r2SCAN meta-GGA run on La5YIn3 (P63/mcm) finished: Drude plasma frequency = 1.95 eV, root-mean-square Fermi velocity = 2.16 ×10⁵ m/s, figure of merit ρ_0λ = 31.6 ×10⁻¹⁶ Ω m², lowest plasma frequency ω_p = 1.74 eV, maximum plasma energy ħω_p = 2.31 eV, resistivity–mean free path product along the best axis = 21.7 ×10⁻¹⁶ Ω m²